Calculated properties

We ran r2SCAN+rVV10 on a short-circuited Ru(0001)/wurtzite GaN(0001)/Ru(0001) capacitor (8 cation planes thick, hcp Ru strained to fit the film, abrupt single-domain model, planes counted from the interface that the polarization points away from) (remark: not checked against measurements) and found that its out-of-plane polar cation-anion offset in cation plane 1 is 0.65 Å, its out-of-plane polar cation-anion offset in cation plane 2 is 0.64 Å, its out-of-plane polar cation-anion offset in cation plane 3 is 0.65 Å, its out-of-plane polar cation-anion offset in cation plane 4 is 0.65 Å, its out-of-plane polar cation-anion offset in cation plane 5 is 0.65 Å and its out-of-plane polar cation-anion offset in cation plane 6 is 0.65 Å. We ran r2SCAN+rVV10 on a shorted capacitor of wurtzite Al0.67Sc0.33N (0001) on Ti-ended TiN(111) and under Al(111) (8 cation planes thick, ordered alloy with zigzag chains of the rarer cation, rock-salt TiN and fcc Al strained to fit the film, abrupt single-domain model, polarized away from the top interface, planes counted from the interface that the polarization points away from) (remark: not checked against measurements; the bottom electrode is strained by up to 5.6%; an electrode reconstructed) and found that its out-of-plane polar cation-anion offset in cation plane 1 is 0.51 Å, its out-of-plane polar cation-anion offset in cation plane 2 is 0.53 Å, its out-of-plane polar cation-anion offset in cation plane 3 is 0.53 Å, its out-of-plane polar cation-anion offset in cation plane 4 is 0.53 Å, its out-of-plane polar cation-anion offset in cation plane 5 is 0.53 Å and its out-of-plane polar cation-anion offset in cation plane 6 is 0.53 Å. When a wurtzite Al0.67Sc0.33N(0001) capacitor with short-circuited V(001) electrodes (8 cation planes thick, ordered alloy with zigzag chains of the rarer cation, bcc V strained to fit the film, single domain, planes counted from the interface that the polarization points away from) is calculated with r2SCAN+rVV10 (remark: not checked against measurements; the electrode is strained by up to 5.4%; an interface reacted), the out-of-plane polar cation-anion offset in cation plane 1 is 0.99 Å, the out-of-plane polar cation-anion offset in cation plane 2 is 0.48 Å, the out-of-plane polar cation-anion offset in cation plane 3 is 0.48 Å, the out-of-plane polar cation-anion offset in cation plane 4 is 0.48 Å, the out-of-plane polar cation-anion offset in cation plane 5 is 0.48 Å and the out-of-plane polar cation-anion offset in cation plane 6 is 0.48 Å. When a wurtzite AlN(0001) capacitor with short-circuited Mo(110) electrodes (8 cation planes thick, bcc Mo strained to fit the film, abrupt single-domain model, polarized from bottom to top, with one N moved from the film's outermost layer into the electrode at the top interface, one per 42 Å², neutral cell, planes counted from the interface that the polarization points away from) is calculated with r2SCAN+rVV10 (remark: not checked against measurements), the out-of-plane polar cation-anion offset in cation plane 1 is 0.59 Å, the out-of-plane polar cation-anion offset in cation plane 2 is 0.58 Å, the out-of-plane polar cation-anion offset in cation plane 3 is 0.58 Å, the out-of-plane polar cation-anion offset in cation plane 4 is 0.58 Å, the out-of-plane polar cation-anion offset in cation plane 5 is 0.58 Å and the out-of-plane polar cation-anion offset in cation plane 6 is 0.58 Å. When the VN(111)/Pca2_1-ZrO2(111)/VN(111) junction in short circuit with N termination of both electrodes (film: 6 cation layers, electrodes: rock-salt VN strained to film, model: abrupt and single-domain, P reference: cubic fluorite, layer numbering: from the interface P points away from) is calculated with r2SCAN+rVV10 (remark: not checked against measurements; the electrode is strained by up to 6.5%; an electrode reconstructed), the out-of-plane polar cation-anion offset in cation plane 1 is 0.17 Å, the out-of-plane polar cation-anion offset in cation plane 2 is 0.18 Å, the out-of-plane polar cation-anion offset in cation plane 3 is 0.19 Å, the out-of-plane polar cation-anion offset in cation plane 4 is 0.19 Å, the out-of-plane polar cation-anion offset in cation plane 5 is 0.18 Å and the out-of-plane polar cation-anion offset in cation plane 6 is 0.10 Å. We ran r2SCAN+rVV10 on a capacitor at V = 0 (film: wurtzite Al0.67Sc0.33N (0001), both electrodes: CoSi2 (111) with Si termination) (8 cation planes thick, ordered alloy with zigzag chains of the rarer cation, fluorite-type CoSi2 strained to fit the film, abrupt single-domain model, polarized from bottom to top, with one N moved from the film's outermost layer into the electrode at the bottom interface, one per 83 Å², neutral cell, planes counted from the interface that the polarization points away from) (remark: not checked against measurements; an electrode reconstructed) and found that its out-of-plane polar cation-anion offset in cation plane 1 is 0.47 Å, its out-of-plane polar cation-anion offset in cation plane 2 is 0.52 Å, its out-of-plane polar cation-anion offset in cation plane 3 is 0.52 Å, its out-of-plane polar cation-anion offset in cation plane 4 is 0.51 Å, its out-of-plane polar cation-anion offset in cation plane 5 is 0.51 Å and its out-of-plane polar cation-anion offset in cation plane 6 is 0.51 Å. We ran r2SCAN+rVV10 on a wurtzite-type GaN(0001) layer contacted on both sides by grounded CoAl(110) electrodes (8 cation layers thick, CsCl-type CoAl strained to match the film, single domain with abrupt interfaces, layers numbered along the polarization direction) (remark: not checked against measurements) and found that its out-of-plane polar cation-anion offset in cation plane 1 is 0.67 Å, its out-of-plane polar cation-anion offset in cation plane 2 is 0.65 Å, its out-of-plane polar cation-anion offset in cation plane 3 is 0.65 Å, its out-of-plane polar cation-anion offset in cation plane 4 is 0.65 Å, its out-of-plane polar cation-anion offset in cation plane 5 is 0.65 Å and its out-of-plane polar cation-anion offset in cation plane 6 is 0.65 Å. We ran r2SCAN+rVV10 on a shorted capacitor of wurtzite GaN (0001) between Si-ended NiSi2(111) electrodes (8 cation planes thick, fluorite-type NiSi2 strained to fit the film, abrupt single-domain model, planes counted from the interface that the polarization points away from) (remark: not checked against measurements) and found that its out-of-plane polar cation-anion offset in cation plane 1 is 0.66 Å, its out-of-plane polar cation-anion offset in cation plane 2 is 0.65 Å, its out-of-plane polar cation-anion offset in cation plane 3 is 0.65 Å, its out-of-plane polar cation-anion offset in cation plane 4 is 0.65 Å, its out-of-plane polar cation-anion offset in cation plane 5 is 0.65 Å and its out-of-plane polar cation-anion offset in cation plane 6 is 0.65 Å.